Computed values

formula & space group & case & theory & remark & result \\
\hline
bare RuAl(110) & - & surface Al atom (bonded to 6 Ru and 3 Al, and to O of the adsorbate; level with the adsorbate-free surface's top heavy atom) beside reacted HCOOH (split into CHO2 (on Al and Ru) and H (on Ru)), coverage 1.00 per nm² & r²SCAN on r²SCAN+rVV10 geometries & other products may be lower & Bader effective charge of aluminum in the ground state 1.99 e; Bader charge on core-ionised Al, counting the hole's positive charge 0.80 e \\
alpha-aluminum oxide & No. 167 & fluorine atom occupying an oxygen lattice site next to a missing oxygen atom, in the q = -1 charge state & DFT (r2SCAN) & leaves out electrons in basins with no nucleus & QTAIM charge of a single Al atom 1.3 Å away from the defect centre 2.03 e; QTAIM charge of a single Al atom 1.4 Å away from the defect centre 2.10 e; QTAIM charge of a single O atom 2.2 Å away from the defect centre -1.69 e; mean Bader charge on 2 O atoms at 2.5 Å from the defect centre -1.69 e; QTAIM charge of a single Al atom 2.6 Å away from the defect centre 2.52 e; QTAIM charge of a single O atom 2.9 Å away from the defect centre -1.65 e \\